First-principles data

r²SCAN predicts that a slab cut parallel to the (001) plane of SrCo4Ge6 (about 8 Å thick (on the ordered crystal's own axes)) has a CBM depth below vacuum of 4.36 eV.